Computed values

According to GGA-PBE, the (010) surface of CoFe (Cmmm) (10.1 Å film) has a net magnetization of 2.2 Bohr magnetons per atom.
According to GGA-PBE, Au_Pd (site 2 of 4) in Pd₄SiGe₃ (P2₁/m) (Au doping level: 12.5%) has an electronic density of states near the Fermi level (within about 0.4 eV) of 0.304 states/eV per atom.
According to AM05, neutral V_In in InScCS (P3m1) (calculated in a cell of 36 atoms) has a total spin moment per cell of 0.950 Bohr magnetons and a maximum local spin moment of 0.090 Bohr magnetons.
At the GGA-PBE level, a neutral Y vacancy in YIn2N3 (P-3m1) (24-atom cell) (remark: doubtful: the moment doesn't fit the electron count, so bands are partly filled on this k-mesh) shows a total spin moment per cell of 2.852 Bohr magnetons and a maximum local spin moment of 0.113 Bohr magnetons.
At the r²SCAN level, a neutral Te vacancy in Zn3TeO6 (R3) (40-atom cell) shows an average displacement of first-nearest-neighbor atoms away from the defect site of 0.257 angstrom and a maximum atomic displacement in the host lattice of 0.423 angstrom.
At the GGA-PBE level, a (001)-oriented surface of β-cesium chloride (slab thickness = 7.1 Å) shows a mean NN distance of 3.452 angstrom, a separation of the film's two opposite outermost atomic planes of 3.489 angstrom and a shortest nearest-neighbor distance of 3.452 angstrom.
At the r2SCAN+D3(BJ) level, a (11-20)-oriented surface of Ge₅SiC₂ (P3m1) (slab thickness = 7.2 Å) (remark: doubtful: it includes the strain energy of another functional's geometry) shows a specific surface energy of 0.9 J/m2.
At the GGA-PBE level, a (010)-oriented surface of La₄S₅O (Cm) (slab thickness = 6.4 Å) shows a mean NN distance of 2.614 angstrom, a separation of the film's two opposite outermost atomic planes of 5.078 angstrom and a shortest nearest-neighbor distance of 2.007 angstrom.
At the GGA-PBE level, MoTaN₂ (P6₃/mmc) shows a bulk modulus B0 of 339 GPa.
At the GGA-PBEsol level, the (110) surface of RuCoSi2 (P4/mmm) (6.1 Å film) shows an electronic density of states near the Fermi level (within about 0.2 eV) of 0.399 states/eV per atom.
According to GGA-PBE, a (11-20)-oriented surface of AlInCdO₄ (R3m) (slab thickness = 6.7 Å) has an E_vac − E_CBM of 4.8 eV.
According to PET-MAD-S 1.6 (machine-learned potential), Nb2MoN3 (Cmcm) has a VRH shear modulus G of 161.7 GPa, an isotropic Young's modulus in the Voigt–Reuss–Hill (VRH) scheme of 401.1 GPa, a polycrystalline Poisson's ratio ν (Hill average) of 0.240, a longitudinal wave velocity of the polycrystalline aggregate of 7.442 km s⁻¹, a transverse wave speed cT in a polycrystalline solid of 4.352 km s⁻¹ and a Debye characteristic temperature from elastic data of 656.3 K.
According to LDA, the (100) surface of TiAl2 (Cmmm) (3.9 Å film) has a theoretical Eg of 0.0 eV.
According to GGA-PBE, Zr substituting for Ta in Ta (Im-3m) (1 in 32) has an a-axis length of 3.327 angstrom, an average distance from the impurity site to the 8 nearest atoms of 2.926 angstrom and a volumetric strain based on volume per atom of 0.617 %.
According to GGA-PBE, VTiO₄ (Pmn2₁) has a theoretical Eg of 0.2 eV.
At the revPBE level, N_O (site 2 of 4) in monoclinic rubidium tantalate (C2/m) (N doping level: 8.33%) shows a total spin moment per cell of 1 Bohr magnetons and a maximum local spin moment of 0.254 Bohr magnetons.
At the PET-OMAD-S+D3(BJ) (machine-learned potential) level, neutral V_In (site 4 of 5) in AlIn₅P₂As₄ (Pm) (24-atom supercell, referenced to the pure elements) shows a defect formation enthalpy ΔHf of 3.4 eV.
According to r2SCAN+D3(BJ), Cd_Al (site 3 of 4) in Al₄Se₃S (P3m1) (1 in every 16 substituted) has a substitution energy E_sub of 1.5 eV.
At the GGA-PBE level, a (001)-oriented surface of Ti₃Te₄ (C2/m) (slab thickness = 6.2 Å) shows an electronic density of states near the Fermi level (within about 0.2 eV) of 0.916 states/eV per atom.
At the WC level, the (11-20) surface of Pb2SSe (R-3m) (8.5 Å film) (remark: doubtful: it includes the strain energy of another functional's geometry) shows a specific surface energy of 0.4 J/m2.
According to PW91, a (010)-oriented surface of AlMo₃ (Immm) (slab thickness = 8.8 Å) has a vacuum work function of 4.5 eV.
At the GGA-PBEsol level, a (100)-oriented surface of CuCoCr (Imm2) (slab thickness = 5.0 Å) (remark: doubtful) shows a specific surface energy of 2.8 J/m2.
According to PW91, the (11-20) surface of C2Si (P3m1) (4.4 Å film) has a vacuum work function of 5.0 eV.
According to rSCAN, NiMnAs₂O₆ (R3m) has a maximum local spin moment of 3.015 Bohr magnetons.